Calculated properties

ordered Pt2Sn1.5Si1.5 [P-6m2] by vdW-DF-C09 -> DOS within ~0.2 eV of EF 0.335 states/eV per atom
AlNa3CSe [Ima2] by PBE+D3 -> computed bandgap 0.53 eV